Ag2Au3Pd2Si3 in P2/m | PET-OMat-S (machine-learned potential) | bulk modulus: 114 GPa